DFT results

amorphous In-Ga-Zn-O (In:Ga:Zn = 4:1:1), O atom (bonded to 2 In and 1 Ga; 3.83 Å from the defect) at an O vacancy (charge +2; the missing O was bonded to 2 In and 1 Zn; nearest metals Zn at 1.9 Å, In at 1.9 Å, In at 2.3 Å, In at 3.1 Å and In at 3.2 Å); LAK on r2SCAN geometries (remark: such values missed their lab check; a learned potential made the glass); ¹⁷O quadrupole coupling constant (C_Q): 4.91 MHz
amorphous In-Ga oxide (In:Ga = 1:5), O atom (bonded to 1 In and 2 Ga; 2.55 Å from the defect) at an O vacancy with one H 2.2 Å away (charge -1; as H on metal; the missing O was bonded to 3 Ga; the metals nearest to the vacant site are Ga at 1.5 Å, Ga at 1.6 Å, Ga at 2.2 Å, In at 3.2 Å and Ga at 3.4 Å); r²SCAN (remark: such values missed their lab check; a learned potential made the glass; metals trap two of the electrons, and in HSE06 such forms are almost never as stable as charge +1); ¹⁷O quadrupole coupling constant (C_Q): 4.81 MHz; electric-field-gradient (EFG) asymmetry η: 0.06
amorphous In-Ga-O with In:Ga = 1:2, O atom (bonded to 1 In and 3 Ga; 3.43 Å from the defect) at an O vacancy (charge +2; the missing O was bonded to 1 In and 2 Ga; nearest metals Ga at 2.0 Å, Ga at 2.3 Å, In at 2.5 Å, Ga at 2.9 Å and Ga at 3.1 Å); r²SCAN (remark: such values missed their lab check; a learned potential made the glass); ¹⁷O quadrupole coupling constant (C_Q): -2.85 MHz; electric-field-gradient (EFG) asymmetry η: 0.51
amorphous In-Ga-Zn-O (In:Ga:Zn = 3:2:1), O atom (neighbours Ga at 1.93 Å (which has 4 O), In at 2.04 Å (4 O), In at 2.22 Å (5 O), Zn at 2.23 Å (5 O); 2.28 Å from the defect) at an O vacancy holding one H (charge -1; as H on metal; the missing O was bonded to 1 In, 2 Ga and 1 Zn; nearest metals Ga at 1.8 Å, Ga at 2.2 Å, In at 2.5 Å, Ga at 3.0 Å and Zn at 3.2 Å); LAK on r2SCAN geometries (remark: such values missed their lab check; a learned potential made the glass; it may ionize in a larger cell; metals trap two of the electrons, and in HSE06 such forms are almost never as stable as charge +1; includes a lasting rearrangement of the glass); ¹⁷O quadrupole coupling constant (C_Q): 3.19 MHz; electric-field-gradient (EFG) asymmetry η: 0.69
amorphous In-Ga-Zn-O (In:Ga:Zn = 1:1:4), O atom (bonded to 2 In and 2 Zn; 3.00 Å from the defect) (the higher in coupling of 2 such) at an O vacancy holding one H (charge +1; as H on metal; the missing O was bonded to 2 In and 2 Zn; nearest metals In at 1.9 Å, Zn at 2.0 Å, Zn at 2.2 Å, In at 3.0 Å and Ga at 3.0 Å); LAK on r2SCAN geometries (remark: such values missed their lab check; a learned potential made the glass); ¹⁷O quadrupole coupling constant (C_Q): 3.24 MHz
amorphous In-Zn-O with In:Zn = 2:1, O atom (bonded to 3 In at 2.11 to 2.24 Å), pristine, quenched model 4; LAK on r2SCAN geometries (remark: such values missed their lab check; a learned potential made the glass); ¹⁷O quadrupole coupling constant (C_Q): -3.63 MHz
amorphous In-Ga-Zn-O (In:Ga:Zn = 10:1:1), O atom (bonded to 4 In; 3.11 Å from the defect) at an O vacancy holding one H (charge +1; as H on metal; the missing O was bonded to 1 In, 1 Ga and 1 Zn; nearest metals Ga at 1.8 Å, Zn at 2.0 Å, In at 2.2 Å, In at 3.3 Å and In at 3.7 Å); LAK on r2SCAN geometries (remark: such values missed their lab check; a learned potential made the glass; the structure isn't a minimum in HSE06); ¹⁷O quadrupole coupling constant (C_Q): -1.41 MHz
amorphous Ga-Zn oxide (Ga:Zn = 1:5), O atom (bonded to 1 Ga and 3 Zn; 3.75 Å from the defect) at interstitial H (charge -1; as a hydroxyl; nearest metals Zn at 2.3 Å, Zn at 2.3 Å, Zn at 2.4 Å, Zn at 2.4 Å and Zn at 2.5 Å); HSE06 on r2SCAN geometries (remark: such values missed their lab check; a learned potential made the glass; it may ionize in a larger cell; metals trap two of the electrons, and in HSE06 such forms are almost never as stable as charge +1; includes a lasting rearrangement of the glass); ¹⁷O quadrupole coupling constant (C_Q): 3.03 MHz
amorphous In-Ga-Zn-O (In:Ga:Zn = 1:3:6), O atom (bonded to 4 Zn; 2.97 Å from the defect) at an O vacancy holding one H (charge +1; as H on metal; the missing O was bonded to 1 Ga and 2 Zn; nearest metals Zn at 1.8 Å, Ga at 1.8 Å, Ga at 2.8 Å, Zn at 2.9 Å and Zn at 3.4 Å); LAK on r2SCAN geometries (remark: such values missed their lab check; a learned potential made the glass; the sign means little, as η is near 1); ¹⁷O quadrupole coupling constant (C_Q): 1.08 MHz
amorphous Ga-Zn oxide (Ga:Zn = 5:1), O atom (bonded to 3 Ga at 1.89 to 1.97 Å), defect-free, quenched sample 4; r2SCAN with semicore states (remark: such values missed their lab check; a learned potential made the glass; the sign means little, as η is near 1); ¹⁷O quadrupole coupling constant (C_Q): -4.36 MHz
amorphous In-Ga-Zn-O (In:Ga:Zn = 2:1:3), O atom (bonded to 1 In, 1 Ga and 1 Zn; 3.53 Å from the defect) at an O vacancy (charge +2; the missing O was bonded to 3 In and 1 Zn; nearest metals In at 2.1 Å, In at 2.4 Å, In at 2.7 Å, Zn at 2.8 Å and Zn at 3.4 Å); LAK on r2SCAN geometries (remark: such values missed their lab check; a learned potential made the glass; includes a lasting rearrangement of the glass; the sign means little, as η is near 1); ¹⁷O quadrupole coupling constant (C_Q): -4.91 MHz
amorphous Ga-Zn-O with Ga:Zn = 1:2, O atom (neighbours Zn at 1.89 Å (which has 4 O), Zn at 1.92 Å (4 O), Zn at 1.94 Å (3 O), Zn at 2.14 Å (4 O); 3.03 Å from the defect) at interstitial H (charge -1; as H on metal; nearest metals Zn at 1.6 Å, Zn at 2.0 Å, Zn at 2.7 Å, Zn at 2.9 Å and Zn at 3.0 Å); LAK on r2SCAN geometries (remark: such values missed their lab check; a learned potential made the glass; usually not the lowest form at this charge; includes a lasting rearrangement of the glass; the sign means little, as η is near 1); ¹⁷O quadrupole coupling constant (C_Q): -3.24 MHz; electric-field-gradient (EFG) asymmetry η: 0.88
amorphous In-Ga-Zn-O (In:Ga:Zn = 2:3:1), O atom (bonded to 3 Ga; 3.09 Å from the defect) at an O vacancy (charge 0; the missing O was bonded to 1 In and 2 Ga; nearest metals Ga at 1.6 Å, Ga at 1.6 Å, In at 2.3 Å, Ga at 3.5 Å and Ga at 3.8 Å); r²SCAN (remark: such values missed their lab check; a learned potential made the glass); ¹⁷O quadrupole coupling constant (C_Q): 5.75 MHz; electric-field-gradient (EFG) asymmetry η: 0.10
amorphous Ga-Zn-O with Ga:Zn = 2:1, O atom (bonded to 1 Ga and 2 Zn; 2.62 Å from the defect) at an O vacancy with one H 2.2 Å away (charge -1; as H on metal; the missing O was bonded to 2 Ga and 1 Zn; the metals nearest to the vacant site are Ga at 1.2 Å, Zn at 1.9 Å, Ga at 2.4 Å, Ga at 2.7 Å and Zn at 3.1 Å); LAK on r2SCAN geometries (remark: such values missed their lab check; a learned potential made the glass; metals trap two of the electrons); ¹⁷O quadrupole coupling constant (C_Q): 5.77 MHz
amorphous In-Ga-Zn-O (In:Ga:Zn = 5:1:6), O atom (bonded to 3 In and 1 Zn; 3.22 Å from the defect) at interstitial H (charge +1; as a hydroxyl; nearest metals Zn at 2.4 Å, In at 2.5 Å, In at 2.6 Å, In at 2.7 Å and In at 3.0 Å); HSE06 on r2SCAN geometries (remark: such values missed their lab check; a learned potential made the glass; the structure isn't a minimum in HSE06; the sign means little, as η is near 1); ¹⁷O quadrupole coupling constant (C_Q): 2.24 MHz
amorphous In-Zn-O with In:Zn = 1:3, O atom (bonded to 1 In and 3 Zn; 3.80 Å from the defect) at an O vacancy (charge 0; the missing O was bonded to 2 In and 1 Zn; nearest metals Zn at 1.2 Å, In at 1.9 Å, In at 2.1 Å, Zn at 3.2 Å and Zn at 3.4 Å); r²SCAN (remark: such values missed their lab check; a learned potential made the glass; the sign means little, as η is near 1); ¹⁷O quadrupole coupling constant (C_Q): -1.45 MHz; electric-field-gradient (EFG) asymmetry η: 0.93
amorphous In-Ga-Zn-O (In:Ga:Zn = 1:3:2), O atom (bonded to 3 Ga; 3.57 Å from the defect) at an O vacancy (charge 0; the missing O was bonded to 2 Ga and 1 Zn; nearest metals Ga at 1.7 Å, Ga at 1.7 Å, Zn at 2.8 Å, Ga at 3.2 Å and Ga at 3.3 Å); HSE06 on r2SCAN geometries (remark: such values missed their lab check; a learned potential made the glass); ¹⁷O quadrupole coupling constant (C_Q): 6.58 MHz
amorphous In-Zn-O with In:Zn = 5:1, O atom (bonded to 4 In; 2.30 Å from the defect) at an O vacancy (charge +2; the missing O was bonded to 3 In; nearest metals In at 2.3 Å, In at 2.5 Å, In at 3.0 Å, In at 3.6 Å and In at 3.7 Å); LAK on r2SCAN geometries (remark: such values missed their lab check; a learned potential made the glass; includes a lasting rearrangement of the glass); ¹⁷O quadrupole coupling constant (C_Q): 3.62 MHz
amorphous In-Zn-O with In:Zn = 1:2, O atom (bonded to 2 In and 2 Zn; 3.57 Å from the defect) at an O vacancy (charge +2; the missing O was bonded to 5 Zn; nearest metals Zn at 2.0 Å, Zn at 2.1 Å, Zn at 2.1 Å, Zn at 2.5 Å and Zn at 2.5 Å); r²SCAN (remark: such values missed their lab check; a learned potential made the glass; includes a lasting rearrangement of the glass); ¹⁷O quadrupole coupling constant (C_Q): 3.59 MHz; electric-field-gradient (EFG) asymmetry η: 0.40
InGaZnO₄ quenched into the amorphous state at 3 K ps⁻¹, O atom (bonded to 2 In, 1 Ga and 1 Zn; 3.90 Å from the defect) at an O vacancy with one H 2.1 Å away (charge -1; as H on metal; the missing O was bonded to 2 In, 1 Ga and 1 Zn; the metals nearest to the vacant site are In at 1.3 Å, In at 2.1 Å, Ga at 2.3 Å, Zn at 2.7 Å and Ga at 3.4 Å); r²SCAN (remark: such values missed their lab check; a learned potential made the glass; metals trap two of the electrons, and in HSE06 such forms are almost never as stable as charge +1); ¹⁷O quadrupole coupling constant (C_Q): -3.31 MHz; electric-field-gradient (EFG) asymmetry η: 0.63
amorphous In-Ga-O with In:Ga = 2:1, O atom (bonded to 2 In and 2 Ga; 3.32 Å from the defect) at interstitial H (charge -1; as H on metal; nearest metals In at 1.9 Å, In at 2.3 Å, Ga at 3.0 Å, Ga at 3.1 Å and In at 3.2 Å); HSE06 on r2SCAN geometries (remark: such values missed their lab check; a learned potential made the glass; usually not the lowest form at this charge); ¹⁷O quadrupole coupling constant (C_Q): -2.42 MHz
amorphous In-Ga-Zn-O (In:Ga:Zn = 1:4:1), O atom (bonded to 1 Ga and 2 Zn; 2.44 Å from the defect) at an O vacancy holding one H (charge -1; as H on metal; the missing O was bonded to 3 Ga and 1 Zn; nearest metals Ga at 1.5 Å, Ga at 1.8 Å, Zn at 2.2 Å, Ga at 2.4 Å and Zn at 3.4 Å); LAK on r2SCAN geometries (remark: such values missed their lab check; a learned potential made the glass; it may ionize in a larger cell; metals trap two of the electrons, and in HSE06 such forms are almost never as stable as charge +1); ¹⁷O quadrupole coupling constant (C_Q): 5.06 MHz
amorphous In-Ga-Zn oxide (In:Ga:Zn = 1:2:1), O atom (bonded to 1 In, 1 Ga and 1 Zn; 3.20 Å from the defect) at interstitial H (charge -1; as a hydroxyl; nearest metals Zn at 2.2 Å, Ga at 2.2 Å, In at 2.7 Å, Zn at 2.8 Å and Ga at 3.1 Å); LAK on r2SCAN geometries (remark: such values missed their lab check; a learned potential made the glass; metals trap two of the electrons, and in HSE06 such forms are almost never as stable as charge +1); ¹⁷O quadrupole coupling constant (C_Q): 4.60 MHz
amorphous In-Ga-Zn-O (In:Ga:Zn = 2:1:1), O atom (bonded to 1 In, 1 Ga and 1 Zn at 1.91 to 2.16 Å), pristine, quenched model 8; LAK on r2SCAN geometries (remark: such values missed their lab check; a learned potential made the glass); ¹⁷O quadrupole coupling constant (C_Q): 4.64 MHz
amorphous Ga2O3, O atom (bonded to 3 Ga at 1.85 to 1.95 Å) (the 2nd highest in coupling of 4 such), defect-free, quenched sample 7; r2SCAN with semicore states (remark: such values missed their lab check; a learned potential made the glass); ¹⁷O quadrupole coupling constant (C_Q): 5.53 MHz
amorphous In₂O₃, O atom (bonded to 3 In; 3.70 Å from the defect) at interstitial H (charge -1; as a hydroxyl; nearest metals In at 2.5 Å, In at 2.7 Å, In at 2.9 Å, In at 2.9 Å and In at 3.1 Å); r²SCAN (remark: such values missed their lab check; a learned potential made the glass; the structure isn't a minimum in HSE06; it may ionize in a larger cell; metals trap two of the electrons, and in HSE06 such forms are almost never as stable as charge +1); ¹⁷O quadrupole coupling constant (C_Q): 5.13 MHz; electric-field-gradient (EFG) asymmetry η: 0.41
amorphous In-Ga-Zn-O (In:Ga:Zn = 3:1:1), O atom (bonded to 3 In and 1 Zn; 2.62 Å from the defect) at interstitial H (charge -1; as H on metal; nearest metals Zn at 1.9 Å, In at 1.9 Å, In at 2.1 Å, In at 3.1 Å and In at 3.2 Å); r²SCAN (remark: such values missed their lab check; a learned potential made the glass; usually not the lowest form at this charge; includes a lasting rearrangement of the glass); ¹⁷O quadrupole coupling constant (C_Q): 3.13 MHz; electric-field-gradient (EFG) asymmetry η: 0.29
amorphous Ga-Zn oxide (Ga:Zn = 1:1), O atom (bonded to 2 Ga and 1 Zn; to 2 Ga without the defect; 3.22 Å from the defect) at an O vacancy holding two H (charge +2; as one H on metal and a hydroxyl; the missing O was bonded to 2 Ga and 1 Zn; nearest metals Ga at 1.5 Å, Zn at 2.4 Å, Ga at 2.5 Å, Zn at 3.1 Å and Zn at 3.3 Å); r²SCAN (remark: such values missed their lab check; a learned potential made the glass); ¹⁷O quadrupole coupling constant (C_Q): 5.82 MHz; electric-field-gradient (EFG) asymmetry η: 0.44
amorphous In-Ga-Zn-O (In:Ga:Zn = 1:1:2), O atom (bonded to 2 In and 2 Zn; 2.52 Å from the defect) at an O vacancy holding one H (charge -1; as H on metal; the missing O was bonded to 1 In and 3 Zn; nearest metals Zn at 1.7 Å, In at 1.8 Å, Zn at 2.2 Å, Zn at 2.5 Å and Zn at 3.5 Å); HSE06 on r2SCAN geometries (remark: such values missed their lab check; a learned potential made the glass; it may ionize in a larger cell; metals trap two of the electrons, and in HSE06 such forms are almost never as stable as charge +1); ¹⁷O quadrupole coupling constant (C_Q): 2.98 MHz
amorphous In-Ga-O with In:Ga = 3:1, O atom (bonded to 2 In and 1 Ga; 1.99 Å from the defect) at interstitial H (charge -1; as a hydroxyl; nearest metals Ga at 2.3 Å, In at 2.6 Å, In at 2.8 Å, Ga at 3.0 Å and In at 3.3 Å); HSE06 on r2SCAN geometries (remark: such values missed their lab check; a learned potential made the glass; the structure isn't a minimum in HSE06; it may ionize in a larger cell; metals trap two of the electrons, and in HSE06 such forms are almost never as stable as charge +1; includes a lasting rearrangement of the glass); ¹⁷O quadrupole coupling constant (C_Q): 5.78 MHz